{"compound": "Nb3Mo2Co", "space_group": "P4/mmm", "method": "PET-OMat-S (machine-learned potential)", "lowest zone-centre optic mode frequency (negative when imaginary) [cm⁻¹]": 77.99}
{"compound": "tetragonal BaAuSn3", "space_group": "I4mm, tetragonal", "method": "HSE06", "lowest zone-centre optic mode frequency (negative when imaginary) [cm⁻¹]": 50.65}